With PBEsol, we obtain for TiCuGeSi (P4/nmm, #129) a resistivity ρ at 300 K of 23.4 uOhm cm.